Simulation summary

palladium adatom on ruthenium (10-10)
functional: RPBE
remark: the same calculation in r2SCAN+rVV10 missed its lab check on metal adatoms; the program warned about an electronic state; the slab's magnetism may be an artefact
adsorption energy from the free atom (negative if bound): -3.536 eV

a single Au adatom on Rh(111) under 3% of biaxial compression
functional: r2SCAN+rVV10
remark: this method missed its lab check on metal adatoms; the slab's magnetism may be an artefact
adsorption energy from the free atom (negative if bound): -3.385 eV

single Ir adatom on Au(111) with both in-plane lattice constants reduced by 3%
functional: RPBE
remark: the same calculation in r2SCAN+rVV10 missed its lab check on metal adatoms; functionals disagree on its spin
adsorption energy from the free atom (negative if bound): -3.063 eV

a single Co adatom on Al(111) with Bi in a quarter of its top layer
functional: PBEsol
remark: the same calculation in r2SCAN+rVV10 missed its lab check on metal adatoms; the adatom is metastable, as it's lower once it enters or rearranges the surface; the adatom is partly embedded, or the surface buckles under it; the added element's arrangement is assumed
adsorption energy from the free atom (negative if bound): -4.991 eV

sulfur adatom on tungsten (100)
functional: RPBE
remark: not checked against measurements
adsorption energy from the free atom (negative if bound): -5.970 eV

one Ag adatom on pseudomorphic 2 ML Ag/Mo(110)
functional: RPBE
remark: the same calculation in r2SCAN+rVV10 missed its lab check on metal adatoms; the added element's arrangement is assumed
adsorption energy from the free atom (negative if bound): -1.782 eV

a single W adatom on Cu(100) with Au in a quarter of its top layer
functional: RPBE
remark: the same calculation in r2SCAN+rVV10 missed its lab check on metal adatoms; a lower site may have been missed; the adatom is metastable, as it's lower once it enters or rearranges the surface; the adatom is partly embedded, or the surface buckles under it; functionals disagree on its spin; the added element's arrangement is assumed
adsorption energy from the free atom (negative if bound): -2.872 eV